[SCAN+rVV10] VCr₃Pt₁₂ [Im-3m] (remark: doubtful: it includes the strain energy of another functional's geometry): mixing energy relative to VPt₃ and CrPt₃ in the Pm-3m structure = -15.63 meV per atom